First-principles data

F-covered amorphous SiO2 (4.1 F atoms/nm²), etch step (*O)2SiF2 + Cl2(g) → (*O)SiClF2 + *OCl (Cl2 breaking the Si-O back bond; once the site has reacted with 1 HF), at a site where one Si atom starts bonded to F at 1.56, F at 1.57, O at 1.60, O at 1.60 Å, 1.45 nm² cell by transition-state theory on ωB97M-V//r2SCAN+rVV10 with a CCSD(T) cluster correction (remark: r2SCAN+rVV10 missed its lab check on barriers; a lower path may exist; one patch of a glass that a learned potential made; one site of one small amorphous model; the surface is metastable, as it has a lower form) -> log10 r (r in s⁻¹ per free site) from the gas phase at 1 Torr, 25 °C -58.2, log10 r (r in s⁻¹ per free site) from the gas phase at 1 Torr, 250 °C -32.7, log10 r (r in s⁻¹ per free site) from the gas phase at 1 Torr, 600 °C -19.0, log10 of the rate coefficient in s⁻¹ for crossing the activation barrier from the adsorbed state, 25 °C -52.5, log10 of the rate coefficient in s⁻¹ for crossing the activation barrier from the adsorbed state, 250 °C -25.3, log10 of the rate coefficient in s⁻¹ for crossing the activation barrier from the adsorbed state, 600 °C -10.8